Calculated properties

Compound, Symmetry, Case, Functional, Remark, Surface energy [J/m²]
Mg₆Ir₂Ag(101̄0) slab, P3̄m1, 7.9 Å thick layer, r²SCAN+rVV10, doubtful: it includes the strain energy of another functional's geometry, 1.55